Computed values

| compound | symmetry | case | method | maximum first-shell Ti–neighbour separation r_max [Å] | volume change [%] |
|---|---|---|---|---|---|
| C54 TiSi2 | Fddd | at 2 GPa | GGA-PBEsol | 2.738 | -1.271 |